| Formula | Space group | System | Theory | Change of the net moment by a vacancy [μB] |
|---|---|---|---|---|
| ScLiO₂ | I4₁/amd, No. 141 | neutral V(O) defect | r2SCAN meta-GGA | 0.00 |
| Sr₃B₂S₆ | C2/c, No. 15 | neutral V(B) defect | r2SCANh | 1 |
| Mg2ZnAs2 | P3m1 | neutral Zn vacancy | r2SCAN+rVV10 | 0.00 |
| VZn₂N₃ | Cmc2₁, No. 36 | neutral Va(Zn) defect | r2SCAN meta-GGA | 1.48 |
| Hg₂GeTe₄ | I4̄2m, No. 121 | neutral V(Ge) defect | r2SCAN+rVV10 | 0.00 |
| CoThC₂ | Amm2, No. 38 | neutral V(C) defect | r2SCAN meta-GGA | 2.17 |
| monoclinic Cu₂GeS₃ | Cc, No. 9 | neutral V(Cu) defect | r2SCAN meta-GGA | 0.00 |
| geikielite (TiMgO₃) | - | neutral V(Ti) defect | r2SCAN meta-GGA | 0.00 |